Calculated properties

Formula & Symmetry & System & Theory & Remark & Result \\
\hline
bare C54-TiSi2(001) & - & C atom (bonded to 3 H and C; one of 4 alike) of intact adsorbed Si(OEt)4, coverage 0.64 per nm² & r2SCAN ΔSCF on r2SCAN+rVV10 geometries & its lab check passed, but had no case like this; the thin slab distorts; the surface is metastable, as it has a lower form & C 1s core-level binding energy relative to E$_F$ (calibrated against one experimental peak) 285.21 eV \\
gaseous AlH(NEtMe2) & - & name: (ethyldimethylamine)hydridoaluminium & binary-encounter-Bethe (BEB) theory on G0W0 levels//ωB97X-D3(BJ) & not checked against measurements & electron energy at which the ionization cross section peaks 64 eV \\
ordered Ga$_{0.5}$Al$_{0.5}$Sb & #115 & silver atom occupying an aluminum lattice site (Ag$_{Al}$), an ordered alloy, with the pure elements as reservoirs & rev-vdW-DF2 with HSE06 band edges & not checked against measurements & defect formation energy with E$_F$ halfway between the VBM and CBM 1.71 eV; favoured charge state with the Fermi energy at the middle of the band gap -2 e \\
gas-phase insertion MoH2(EtCp)2 + SiH2 → MoH(EtCp)2(SiH3) & - & - & r2SCAN-D4//ωB97X-D3(BJ) & the same calculation in ωB97M-V missed its lab check on activation energies & enthalpy of the singlet transition state for step 2 of 2 relative to the separated reactants at 298 K -115.8 kJ mol⁻¹ \\
fluorine-terminated m-ZrO$_2$($\bar{1}$11) with a F surface density of 18.0 nm⁻² & - & ligand transfer F* + CCl4 → Cl* + CFCl3, which hands Cl to a top Zr atom (originally bonded to 5 F and 3 O), 1.33 nm² cell & r2SCAN+rVV10 & other bonds change too; the product has a lower form; the starting site has a lower form; the surface is metastable, as it has a lower form & bond distance of the new Cl–Zr bond in the final state 2.60 Å \\
Ti(0001) with 7.6 F per nm² on its terrace & - & etch step *TiF2 + *F → TiF3(g) (the Ti is an adatom, and takes F from the terrace), 1.19 nm² cell & RPBE//r2SCAN+rVV10 & not checked against measurements; its electronic state is in doubt; r2SCAN+rVV10's magnetism here may be an artefact & reaction energy to the adsorbed products, before desorption 0.56 eV \\
copper dialuminide & #140 & W randomly substituted for Al, 11.9 per 100 lattice sites, or 18% of the Al sites & r2SCAN on PBEsol geometries & a cell changed shape, which a film might not allow & density of states at the Fermi level 0.37 states/(eV atom) \\
second intermediate in the aqueous cleavage of the Sn-O bond of Sn(CH3)2(OH)-OSn(OH)2CH3 (a cluster model of a tin-oxo resist) by HF & - & 3 further explicit waters, etchant at 1 mol/L, a path on which the metal first binds the new group; at this point: with the bond whole and a new group other than water on the metal & B3LYP-D4/C-PCM & - & tin–oxygen separation along the bond to the leaving group 2.079 Å; Sn–F bond distance (new bond) 2.122 Å; ∠(new ligand–central atom–leaving group) 86 degrees \\
gallium nitride & - & aluminum–silicon defect pair (Al$_{Ga}$–Si$_{Ga}$), charge +1, Cs symmetry, local vibrational mode: the highest of 9 found about its light atoms, mainly a stretch of N-Si & PBEsol at r2SCAN's lattice & further local modes may be missing; may lie within the host's longitudinal optical band & harmonic wavenumber 759 cm-1 \\
reaction Rh(C2H4)2Cp(g) + 5 HCOOH(g) → Rh(s) + 2 C2H4(g) + 10 CO(g) + 15/2 H2(g) & - & - & rev-vdW-DF2 & this method missed its lab check, putting depositions too far uphill & ΔE$_{rxn}$ (electronic) 11.99 eV; reaction Gibbs energy at 200 °C with all gaseous species at partial pressures of 1 bar 0.83 eV; reaction Gibbs energy at 300 °C with all gaseous species at partial pressures of 1 bar -1.06 eV; reaction Gibbs energy at 400 °C with all gaseous species at partial pressures of 1 bar -2.96 eV \\
polar orthorhombic (Pca21) Hf0.5Zr0.5O2 with Sr on 3.12% of the cation sites and compensating vacancies on 1.56% of the O sites & - & (111) film at +1% biaxial strain, one quasi-random Zr16Hf15SrO63 cell, uniform polarization reversal with the polar and spacer layers swapping roles & HSE06 on r2SCAN+rVV10 geometries & not checked against measurements & activation barrier for ferroelectric switching 51.9 meV per formula unit \\
ligand-exchange pathway from GaH$_2$(CH$_3$) + SiH$_4$ to GaH$_3$ + SiH$_3$CH$_3$ in the gas phase & - & - & transition-state theory with Eckart tunneling on CCSD(T)//ωB97X-D3(BJ) & not checked against measurements; its basis overbinds saddles with such heavy atoms, so the barrier is probably too low & base-10 logarithm of the limiting high-pressure rate constant k$_∞$ in cm³ molecule⁻¹ s⁻¹ at 100 °C -29.6; base-10 logarithm of the limiting high-pressure rate constant k$_∞$ in cm³ molecule⁻¹ s⁻¹ at 200 °C -26.2; base-10 logarithm of the limiting high-pressure rate constant k$_∞$ in cm³ molecule⁻¹ s⁻¹ at 300 °C -23.9; base-10 logarithm of the limiting high-pressure rate constant k$_∞$ in cm³ molecule⁻¹ s⁻¹ at 400 °C -22.2 \\
cubic SiC (3C, F-43m) with 3.12% of the silicon atoms replaced by vanadium (1.5×10²¹ cm⁻³) & - & periodic array of neutral dopants, at the undoped r2SCAN lattice, site symmetry -42m, no spin-orbit coupling & LAK on r2SCAN geometries & not checked against measurements; another form is close in energy, and other methods may prefer it & calculated mean E − E$_{VBM}$ of the second-lowest majority-spin V d level in the gap 2.17 eV; calculated bottom of the second-lowest majority-spin V d level in the gap (above the valence band edge) 2.08 eV; calculated top of the second-lowest majority-spin V d level in the gap (above the valence band edge) 2.22 eV; occupation of the second-lowest V d gap level in the majority-spin channel 0.0 %; share on V of the second-lowest majority-spin V d level in the gap 85 % \\
the aqueous cleavage of the Ge-N bond of GeF3-NHGe(OH)3 (a cluster model of the oxidised surface of a nitride of Ge) by HF with H3O⁺ & - & 3 further explicit waters, etchant at 1 mol/L, its parts already together, associative path & r2SCAN-D4/SMD//B3LYP-D4 & this method missed its lab check & ΔG$_{PC}$ relative to isolated reactants (T = 25 °C) -74.1 kJ mol⁻¹ \\
alpha-AlF$_3$ (01$\bar{1}$2), 5-fold coordinated site & - & ligand transfer F* + SiCl4 → Cl* + SiFCl3, which hands Cl to a top Al atom (originally bonded to 5 F; already with 1 Cl in place of as many F), 1.92 nm² cell & rev-vdW-DF2//r2SCAN+rVV10 & not checked against measurements; other bonds change too; the ligand ends on another atom & energy of the separated products relative to the separated reactants -0.14 eV; desorption energy of the product molecule -0.12 eV \\
bixbyite In2O3 & Ia-3 & N on O's site next to Zn on In's site, charge +2, spin 1, on the In site with 6 O at a mean 2.19 Å, about C1 symmetry, nucleus: N with 1 O at 1.26 Å and 1 Zn at 2.21 Å, part of the defect and with the most spin & r2SCAN on HSE06 geometries & in a test radical the isotropic part was over 25% off the all-electron value & a$_{iso}$(¹⁴N) 35.7 MHz; ¹⁴N dipolar HFCC A$_{dip}$ (A∥ = A$_{iso}$ + 2A_dip) -17.1 MHz \\
amorphous InZnO_x (In/Zn = 1/1) & - & In atom (bonded to 5 O at 2.09 to 2.24 Å), defect-free, quenched sample 7 & HSE06 on r2SCAN geometries & such values missed their lab check, which had only other elements; a learned potential made the glass & ¹¹⁵In nuclear quadrupole coupling constant (C_Q) 242 MHz \\
p(2×2) asymmetric-dimer reconstruction of clean Ge(100) & - & Ru atom (bonded to 9 C, and to Ge of the surface) of intact adsorbed RuCp2, coverage 0.78 per nm² & HSE06 ΔSCF on r2SCAN+rVV10 geometries & not checked against measurements; partly dissociated, with a bond stretched by over 18%; less sure for a transition metal in a compound & core-level Ru 3d5/2 binding-energy shift (relative to Ru bonded to 10 C in gaseous RuCp2) -0.40 eV \\
α-cristobalite SiO$_2$ cut along the (101) plane and hydroxylated to 4.9 Q³ Si–OH groups per nm² & - & etch step (*O)3SiF + HF(g) + H2O(g) → (*O)2SiF2 + *OH + H2O(g) (HF breaking the Si-O back bond, with H2O as the proton's relay; biaxially strained by -2%), 1.57 nm² cell & HSE06-D3(BJ)//r2SCAN+rVV10 with a CCSD(T) cluster correction & r2SCAN+rVV10 missed its lab check on barriers & reaction barrier measured from the adsorbed initial state 1.53 eV; barrier height relative to the separated reactants 0.38 eV; reverse barrier height measured from the adsorbed product state 0.71 eV \\
a-InGaZnO$_4$ & - & In atom (bonded to 6 O; 3.23 Å from the defect) at an O vacancy with one H 4.1 Å away (charge -1; as H on metal; the missing O was bonded to 2 Ga and 1 Zn; the metals nearest to the vacant site are In at 2.0 Å, In at 2.1 Å, In at 2.4 Å, Ga at 2.8 Å and Ga at 3.5 Å) & HSE06 on r2SCAN geometries & such values missed their lab check, which had only other elements; a learned potential made the glass; it may ionize in a larger cell; metals trap two of the electrons, and in HSE06 such forms are almost never as stable as charge +1 & ¹¹⁵In nuclear quadrupole coupling constant (C_Q) 177 MHz \\
Ge-doped GaP (F-43m, 7.7×10²⁰ cm⁻³, 3.12% of P sites substituted) & - & periodic array of neutral dopants, at the undoped r2SCAN lattice, no spin-orbit coupling & LAK on r2SCAN geometries & the same calculation in HSE06 missed its lab check; the mass is rough, as the band is strongly mixed & optical effective mass of holes m*$_{opt}$ 0.496 mₑ; bare plasma energy 1.46 eV \\
amorphous GaZnO_x (Ga/Zn = 1/2) & - & Zn atom (bonded to 4 O; 3.17 Å from the defect) at an O vacancy holding two H (charge 0; as two H on metals; the missing O was bonded to 1 Ga and 3 Zn; nearest metals Ga at 1.8 Å, Zn at 2.1 Å, Zn at 2.2 Å, Zn at 3.1 Å and Zn at 3.2 Å) & r²SCAN & such values missed their lab check; a learned potential made the glass; includes a lasting rearrangement of the glass & ⁶⁷Zn NMR quadrupolar coupling parameter C_Q -20.4 MHz; EFG tensor asymmetry 0.65 \\
aluminum nitride & - & boron–carbon defect pair (B$_{Al}$–C$_{N}$), charge +2, spin 1/2, about Cs symmetry, nucleus: Al with 4 N at 1.88 to 1.93 Å, 4.97 Å from the atom with the most spin, mean of 2 alike & HSE & the sign means little, as η is near 1 & ²⁷Al nuclear quadrupole coupling constant (NQCC) 2.38 MHz; asymmetry parameter of the electric-field-gradient (EFG) tensor 0.97 \\
bare rutile TiO2(110) & - & N atom (in C6H14N; bonded to 2 C, and to Ti of the surface) of the adsorbed product of the step SiH3(NiPr2) → SiH3* + NiPr2*, coverage 0.87 per nm² & HSE06 ΔSCF on r2SCAN+rVV10 geometries & its lab check passed, but had no case like this; the product may have lower forms & N 1s BE (vs. E$_{vac}$ of the adsorbate-free surface, one-point calibration to experiment) 403.35 eV \\
beta-gallium(III) oxide & - & selenium atom occupying an oxygen lattice site (Se$_{O}$), charge +3, spin 1/2, on the O site with 3 Ga at a mean 1.91 Å, about C1 symmetry, nucleus: O with 3 Ga at 1.81 to 1.94 Å, 2.98 Å from the atom with the most spin & HSE & this charge is never the stable one & Fermi contact hyperfine coupling a$_{iso}$ of ¹⁷O -9.36 MHz; ¹⁷O dipolar hyperfine coupling T (A∥ = a$_{iso}$ + 2T) -5.79 MHz; ¹⁷O nuclear quadrupole coupling e²Qq/h 6.47 MHz; asymmetry parameter of the electric-field-gradient (EFG) tensor 0.30; Voronoi atomic spin population ρ 0.035 electrons; atomic s spin population ρ$_s$ (PAW sphere) 0.001 electrons \\
first transition state in the aqueous cleavage of the B-O bond of B(OH)F-OSi(OH)3 (a cluster model of borosilicate glass) by H2F3⁻ & - & 3 further explicit waters, etchant at 1 mol/L, associative path; at this point: B-F forms and 2 H transfers & ωB97M-V/SMD//B3LYP-D4 & - & B-O WBO (bond to leaving group) 0.96; IAO-derived charge of the boron center 1.02 e; IAO-derived partial atomic charge on the O being displaced -0.87 e; bond order (Wiberg) of the nascent B–F bond 0.18 \\
amorphous HfO2 with 6.7 F per nm² & - & ligand transfer F* + B(CH3)3 → CH3* + BF(CH3)2, which hands CH3 to a top Hf atom (originally bonded to 5 F and 1 O), 1.19 nm² cell & r2SCAN+rVV10 & this method missed its lab check on barriers; a lower path may exist; one patch of a glass that a learned potential made; the surface is metastable, as it has a lower form & reaction barrier with respect to the adsorbed reactant 1.01 eV; TS energy relative to separated reactants 0.31 eV; E$_a$,rev (from the adsorbed products) 0.12 eV; effective activation energy E$_a$,eff (largest uphill climb from any state to a later one, desorption included) 1.40 eV \\
a 3-atom Ru cluster on Si(100)-(2×1), with one Cl on each dimer atom & - & lowest form found, including any reaction with the surface & GGA-PBEsol & the same calculation in r2SCAN+rVV10 missed its lab check; an atom lies within the surface; may include a change of the surface itself; it reacts with the surface, and a lower structure may well be missing & energy released per atom when isolated adatoms aggregate into the cluster (positive if exothermic) 0.62 eV \\
amorphous HfAl2O5 & - & reaction Al-O + H2 → Al-H + H-O of one molecule with one Al-O bond, at one 1.73 Å bond picked for a low product, with the attacked Al bonded to 4 O, and the leaving O to 3 Al at angles of 116° and 125° to the bond & PBE0-D3(BJ) on r2SCAN+rVV10 geometries & barely checked against measurements; a learned potential made the glass; probably about 0.2 eV too low, to judge by coupled cluster on molecules; the search is unsure in glasses with a metal; the attacked bond doesn't fully break & saddle-point energy (isolated molecule + pristine glass taken as zero) 1.35 eV; activation energy E$_a$ from the lowest-energy pre-reaction state at the bond 0.96 eV \\
amorphous SiOₓ (x = 1.5) containing one interstitial Rh atom & - & charge +1, Fermi level at mid-gap, mean over cells' lowest sites & r2SCAN+rVV10 on r2SCAN geometries & not checked against measurements; the glass is a bond-switching model; the glass settled further in some cells & insertion energy relative to bulk Rh 1.79 eV; E$_{sol}$ (ref. free Rh atom) -4.00 eV \\
CH$_3$CH$_2$I(ads) → CH$_2$CH$_2$I(ads) + H(ads) on Ir(111) at a CH$_2$CHCH$_2$ precoverage of 2.9 nm⁻² & - & 1.03 nm² cell & rev-vdW-DF2 & this method missed its lab check on clean surfaces' barriers; the layer rearranges into a higher form than its reference, and a lower one may exist; further bonds break past the saddle & activation barrier relative to the adsorbed reactant 0.34 eV; activation barrier for the back reaction starting from separately adsorbed products 0.31 eV; ΔE$_a$,app (covered − clean), with gas-phase reference states 0.47 eV \\
rutile TiO2 with 4 P for Ti and 1 Ti vacancy in 12 formula units & - & lowest arrangement found, stress-free, space group C2 & r2SCAN+rVV10 & not checked against measurements; the rutile cell is partly reconstructed & effective CN of Ti atoms 4.9; maximum displacement of titanium atoms from their ideal sites 1.85 Å; maximum displacement of oxygen atoms from their ideal sites 1.58 Å \\